Computed values

Hf<sub>5</sub>ZrSn<sub>2</sub>Ge (Amm2, #38) | r²SCAN | mean density of states in a window of roughly ±0.4 eV centred on E<sub>F</sub> 0.413 states/eV per atom | energy relative to the composition-weighted average of Hf<sub>6</sub>Sn<sub>2</sub>Ge and Zr<sub>6</sub>Sn<sub>2</sub>Ge in their P-62m forms 15.55 meV/atom
CrPdAgAu (Pmmm) | LDA (VWN) | mean density of states in a window of roughly ±0.4 eV centred on E<sub>F</sub> 0.689 states/eV per atom | spin polarisation near the Fermi level 75.99 % | largest on-site spin moment 3.527 Bohr magnetons
Sc<sub>12</sub>Ir<sub>2</sub>Te<sub>3</sub>Se (P-6, #174) | BEEF-vdW | mean density of states in a window of roughly ±0.4 eV centred on E<sub>F</sub> 1.067 states/eV per atom | energy relative to the composition-weighted average of Sc<sub>6</sub>IrTe<sub>2</sub> and Sc<sub>6</sub>IrSe<sub>2</sub> in their P-62m forms 5.057 meV/atom
monoclinic CoGe | r²SCAN | mean density of states in a window of roughly ±0.4 eV centred on E<sub>F</sub> 0.604 states/eV per atom
HfSnPt<sub>2</sub>Se<sub>8</sub> (C2/m, #12) | HSE06 | mean density of states in a window of roughly ±0.4 eV centred on E<sub>F</sub> 0.127 states/eV per atom
Hf2TaSSe5, Nb substituting for Ta in a sheet, 1 in 5 | HSE12s (remark: doubtful: the cells may differ in a second way, such as a distortion that only some of them made, so their differences needn't come from the stated change) | mean density of states in a window of roughly ±0.4 eV centred on E<sub>F</sub> 0.252 states/eV per atom
Cr<sub>3</sub>C<sub>2</sub> (R-3c, #167), W<sub>Cr</sub>, 1 of 24 replaced | LDA | mean density of states in a window of roughly ±0.4 eV centred on E<sub>F</sub> 1.030 states/eV per atom
HfSnS<sub>3</sub>Te (Cm, #8), neutral S<sub>Te</sub> (next to 3 Hf), 24-atom supercell | HSE06+D3(BJ) | mean density of states in a window of roughly ±0.4 eV centred on E<sub>F</sub> 0.029 states/eV per atom
AlB2-type YB<sub>2</sub>, Gd<sub>Y</sub>, 1 of 18 replaced | PBEsol | mean density of states in a window of roughly ±0.4 eV centred on E<sub>F</sub> 0.365 states/eV per atom | spin polarisation near the Fermi level -1.16 % | net spin magnetization integrated over the cell 7.164 Bohr magnetons | largest on-site spin moment 6.966 Bohr magnetons
MoNiB<sub>2</sub> (Pnma, #62) | r²SCAN | mean density of states in a window of roughly ±0.4 eV centred on E<sub>F</sub> 0.269 states/eV per atom
MnB<sub>2</sub> (P6/mmm, #191), Ga<sub>B</sub>, 1 of 16 replaced | r²SCAN | mean density of states in a window of roughly ±0.4 eV centred on E<sub>F</sub> 0.159 states/eV per atom | net spin magnetization integrated over the cell 0.000 Bohr magnetons | largest on-site spin moment 3.056 Bohr magnetons
Ba<sub>3</sub>Al<sub>5</sub> (P6<sub>3</sub>/mmc, #194), neutral V<sub>Al</sub> (10-fold site), 32-atom supercell | HSE06 | mean density of states in a window of roughly ±0.4 eV centred on E<sub>F</sub> 0.375 states/eV per atom